Compound & Symmetry & System & Method & Remark & Result \\
\hline
Cu₂Ti & Cmcm & - & rVV10 & - & magnetic moment per atom 0.26 μB/atom \\
Bi₄SSeTe₄ & Cm & - & LDA & - & orientationally averaged effective hole mass (harmonic average) 0.348 m_0 \\
RbMg4Bi3 & P4/mmm & - & PBEsol+D3(BJ) & - & m_e* 0.06 m_0 \\
TaCo & Cmcm & - & PBEsol & - & calculated bandgap energy 0.00 eV \\
Sn₂Si₅C₄Ge₃ & R3m & at 1 GPa & r²SCAN+rVV10 & - & a-axis length 3.185 angstrom; unit-cell edge length c 77.63 angstrom; density 4.702 g cm⁻³; ⟨d_NN⟩ 2.094 angstrom; shortest Si–X distance (X in the first shell) 1.796 angstrom; largest Si–ligand distance in the first coordination shell 2.478 angstrom \\
ZnRu₉Fe₂ & P4/mmm & - & r2SCAN & doubtful & magnetic moment per atom 0.13 μB/atom \\
TiSnSe₄ & P4̄2c & - & LDA & - & formation enthalpy -0.49 eV/atom \\
TaHfSiGe & P2₁/m & - & optB88-vdW & - & density of electronic states g(E) within roughly 0.2 eV on either side of the Fermi level 0.447 states/eV per atom \\
PdSBr & C2/m & -1.5% biaxial strain in the (001) plane & GW (G0W0@PBE) & - & calculated bandgap energy 1.41 eV \\
AlCuSiO₄ & I4̄ & - & SevenNet-0+D3(BJ) (machine-learned potential) & without LO-TO splitting & highest optical phonon frequency at Γ 895 1/cm \\
TeAsI & P2₁/m & - & SCAN & doubtful: it includes the strain energy of another functional's geometry & ΔE relative to P3m1 -4.48 meV per atom \\
Ni₄PtFeMn₄ & P4/m & - & PBEsol & - & elastic modulus C11 270.4 GPa; elastic modulus C12 110.2 GPa; elastic modulus C13 143.5 GPa; elastic modulus C33 235.0 GPa; elastic modulus C44 101.2 GPa; Voigt-Reuss-Hill Poisson ratio ν_VRH 0.342 \\